Simulation summary

At the DFT-PBEsol level, Zr2Ni2AlSb (#122) shows a V/N of 17.8 A^3/atom.
At the DFT-HSE06 level, Sn3S4Te2 (#156) (remark: doubtful: it includes the strain energy of another functional's geometry) shows an E_form of -0.24 eV/atom.
According to DFT-r2SCAN, Sn6O (#162) has a DOS within ~0.2 eV of E_F of 0.521 states/eV per atom.
According to DFT-r2SCAN, ScRuRhGa (#216) has a V/N of 14.8 A^3/atom.
At the DFT-r2SCAN level, Ti2Se (#194) (remark: without LO-TO splitting) shows a highest Γ-point phonon frequency of 334 cm⁻¹.
According to DFT-PBEsol, MgVI4 (R-3m) has a largest atomic spin magnetic moment of 3.268 μ_B.
According to DFT-PBEsol, YSc5WO12 (#1) has a total (electronic + ionic) dielectric constant of 28.5.
At the r2SCAN0 level, BeZn3Se4 (#6) shows a calculated minimum vertical band gap of 3.950 eV.
At the rev-vdW-DF2 level, TiPt2Se6 (#164) (at 4 GPa) shows a DOS within ~0.2 eV of E_F of 0.283 states/eV per atom.
At the DFT-r2SCAN level, GaAlNAs (P2221) (+2% biaxial strain in the (010) plane) (remark: doubtful: the average over energy may be far from the value at the Fermi level itself, and can even change the other way) shows a DOS within ~0.2 eV of E_F of 0.123 states/eV per atom.
At the DFT-PBEsol level, In2GaSbAs2 (#119) (remark: without LO-TO splitting) shows a highest Γ-point phonon frequency of 228 cm⁻¹.
At the DFT-PBEsol level, Pb3S2Cl2 (#12) shows a V/N of 31.0 A^3/atom.
According to vdW-DF3-opt2, Ni6BiSb (Cmmm) has a V/N of 13.2 A^3/atom.
According to DFT-HSE06, potassium tetrafluoroaurate (#140) has a lowest optical-branch frequency at the BZ center (negative for an imaginary mode) of 47.03 cm⁻¹.
According to DFT-HSE06, Cs2CaCd2S4 (C2/m) (+2.4% uniaxial strain along [100], other dimensions held) has a calculated electronic band gap of 2.98 eV.
According to DFT-r2SCAN, Sc3FeO (#221) has a cell parameter a of 4.352 Å, a ρ of 4.166 g/cm3, a ⟨d_NN⟩ of 2.356 Å and an average bond length from Fe to its 12 closest atoms of 3.077 Å.
According to MS1, potassium magnesium vanadate (#63) has an E_form of -2.48 eV/atom.
At the PET-OMat-S (machine-learned potential) level, barium azide (#11) shows a V/N of 17.0 A^3/atom.
At the HSE12s level, GdLiO2 (R-3m) shows a magnetic moment of 1.75 μ_B/atom.
According to DFT-r2SCAN, LuIr4Au (#216) has a V/N of 16.8 A^3/atom.
According to DFT-PBEsol, SnGeSi4 (P3m1) (at 4 GPa) has a V/N of 21.6 A^3/atom.
At the SCAN+rVV10 level, Ba2Zn2Al (#71) (on the lattice of Sr2Zn2Al) shows a DOS within ~0.2 eV of E_F of 0.656 states/eV per atom.
According to DFT-r2SCAN, MgZn4S4Se (R3m) (on the lattice of CdZn4S4Se) has a ⟨d_NN⟩ of 2.383 Å and an average distance from the Mg site to its 4 nearest neighbors of 2.490 Å.
According to DFT-PBEsol, Na2GeSeTe (#11) (remark: doubtful) has a direction-averaged hole mass m_h (harmonic mean) of 0.288 mₑ.